compound & symmetry & functional & conduction-band effective mass [m₀] \\
\hline
triclinic C$_{20}$H$_{10}$F$_{2}$N$_{2}$O$_{2}$ & P$\bar{1}$ & r²SCAN+rVV10 & 4.00 \\
orthorhombic BaCeO$_{2}$I & Cmcm & r²SCAN+U & 0.97 \\
triclinic KCo(CO$_{3}$)(PO$_{4}$) & P$\bar{1}$ & r²SCAN+U & 1.50 \\
trigonal LiBiZnF$_{6}$ & P$\bar{3}$1c & r2SCAN & 0.76 \\
HoTaO4 & P2/c & r2SCAN & 1.90 \\
tetragonal LiAcPH & P4/nmm & r2SCAN & 0.35 \\
monoclinic NOBr & P2$_{1}$/c & r²SCAN+rVV10 & 2.10 \\
tetragonal In$_{4}$GaBr$_{5}$ & I4/m & r²SCAN+rVV10 & 0.42 \\
hexagonal CrP$_{3}$O$_{9}$ & P$\bar{6}$c2 & r²SCAN+U & 31.00 \\
monoclinic CsMnICl$_{6}$ & C2 & r²SCAN+U+rVV10 & 8.00 \\
tetragonal YPaGe$_{2}$O$_{8}$ & I$\bar{4}$m2 & r2SCAN & 35.00 \\
MnGeO3 & C2/c & r²SCAN+U & 0.37 \\
trigonal LiCeBe$_{2}$H$_{8}$ & P$\bar{3}$ & r2SCAN & 46.00 \\
hexagonal LuZn$_{3}$As$_{3}$ & P6$_{3}$/mmc & r2SCAN & 0.36 \\
triclinic SrMoN$_{3}$ & P1 & r2SCAN & 1.20 \\
SrMnO3 & C2/c & r²SCAN+U & 3.10 \\
wurtzite-derived Zn$_{2}$PN$_{3}$ & - & r2SCAN & 0.34 \\
orthorhombic BaP$_{10}$ & Cmc2$_{1}$ & r2SCAN & 1.40 \\
monoclinic TiO(SO$_{4}$) & C2/c & r2SCAN & 3.90 \\
orthorhombic FeCl$_{2}$F$_{2}$ & Cmmm & r²SCAN+U+rVV10 & 0.66 \\
tetragonal CuAt & I4/m & r²SCAN+rVV10 & 0.66 \\
rhombohedral LiAuBr$_{2}$ & R$\bar{3}$m & r²SCAN+rVV10 & 0.42 \\
monoclinic Li$_{2}$PbSiSeS$_{3}$ & Cm & r2SCAN & 0.49 \\
CaY2O4 & Fd-3m & r2SCAN & 0.73 \\